Simulation summary

β-phase Si3N4(0001), clean and reconstructed, one impact of a neutral 5 eV H atom, normal impact, 0.1 Å off the highest Si site, straight-line path 0.10 Å from an Si 0.6 Å beneath the top and 1.66 Å from an N at the top, slab temperature 0 K; r2SCAN molecular dynamics (remark: not checked against measurements; one trajectory, not a mean); kinetic energy of the reflected H: 4.47 eV; share of its energy that the reflected H keeps: 89.5 %; exit angle of the reflected H (from the normal): 14 degrees; scattering angle of the reflected H (from its incident direction): 166 degrees